Calculated properties

PBEsol + non-self-consistent spin-orbit coupling on rescaled r2SCAN geometries predicts that a free-standing [001] nanowire (d = 1.56 nm) of ZrSi2 (Cmcm, #63) (wire stoichiometry Zr14Si28, 42 atoms in the 1D unit cell, temperature 300 K, axial current flow) (remark: not checked against measurements; partly reconstructed from the ideal cut) has a Sharvin conductance at a Fermi-level offset of -0.2 eV of 4.20 G₀, a Sharvin conductance at a Fermi-level offset of -0.1 eV of 6.12 G₀, a Sharvin conductance at a Fermi-level offset of +0.1 eV of 6.76 G₀ and a Sharvin conductance at a Fermi-level offset of +0.2 eV of 5.81 G₀.

PBEsol on rescaled r2SCAN geometries predicts that a free-standing [001] nanowire (d = 1.51 nm) of NiSi (Pnma, #62) (wire stoichiometry Ni42Si42, 84 atoms in the 1D unit cell, temperature 300 K, axial current flow) (remark: not checked against measurements; partly reconstructed from the ideal cut) has a Sharvin conductance at a Fermi-level offset of -0.2 eV of 4.95 G₀, a Sharvin conductance at a Fermi-level offset of -0.1 eV of 4.96 G₀, a Sharvin conductance at a Fermi-level offset of +0.1 eV of 4.87 G₀ and a Sharvin conductance at a Fermi-level offset of +0.2 eV of 5.44 G₀.

r²SCAN gives a free-standing [0001] nanowire (d = 1.19 nm) of Ni2Al3 (P-3m1, #164) (wire stoichiometry Al24Ni16, 40 atoms in the 1D unit cell, temperature 300 K, axial current flow) (remark: not checked against measurements) a Sharvin conductance at a Fermi-level offset of -0.2 eV of 9.37 G₀, a Sharvin conductance at a Fermi-level offset of -0.1 eV of 8.72 G₀, a Sharvin conductance at a Fermi-level offset of +0.1 eV of 9.61 G₀ and a Sharvin conductance at a Fermi-level offset of +0.2 eV of 9.32 G₀.

r²SCAN predicts that a free-standing [110] nanowire (d = 0.64 nm) of ScAl (Pm-3m, #221) (wire stoichiometry Al4Sc4, 8 atoms in the 1D unit cell, temperature 300 K, axial current flow) (remark: not checked against measurements; magnetic here, unlike the bulk, perhaps spuriously; another spin state competes) has a ballistic conductance of 2.27 G₀, a ballistic conductance per unit cross-sectional area of 0.547 ×10¹⁵ S/m², a Sharvin conductance per unit area relative to the bulk value of 1.42, a σ/σ_bulk (same constant τ) of 1.24 and a G↑/(G↑ + G↓) in the ballistic limit (↑ = majority spin) of 31 %.